DFT results

| Formula | Space group | Case | Theory | Remark | Debye temperature from elastic constants [K] | experiment |
|---|---|---|---|---|---|---|
| α-MoB2 | P6/mmm | - | PBEsol | - | 774.8 | MoB2 (phase not stated): Debye temperature = 534 K (calorimetric, low-temperature heat capacity) |
| epsilon-ZrH2 | I4/mmm | at 10 GPa | PBEsol | doubtful | 429.4 | - |
| C$_4$Si$_3$Ti | No. 156 | - | PBEsol | - | 774.1 | - |
| ordered In$_{0.5}$Ga$_{0.5}$P | No. 156 | - | PBEsol | - | 345.4 | - |
| hexagonal lanthanum oxysulfide | - | at 8 GPa | PBEsol | - | 391.3 | - |
| ordered Si$_{0.5}$Sn$_{0.5}$ | No. 187 | +2.25% biaxial strain in the (0001) plane | PBEsol | - | 305.6 | - |
| CuIrPtRu | No. 156 | - | r2SCAN | - | 346.1 | - |
| CTiW | No. 156 | - | r2SCAN | - | 498.9 | - |